DFT results

1. Pt2 Ru3 Ta3 [Pmmm]: r2SCAN nearest neighbours (Ta–Ru) 2.65 Å, nearest neighbours (Ru–Pt) 2.77 Å
2. NbCoRu [P63/mmc]: r2SCAN absorption of a small sphere in water (400 to 700 nm) 7.2 μm²/μm³, absorption of a small sphere in water (700 to 1350 nm) 2.9 μm²/μm³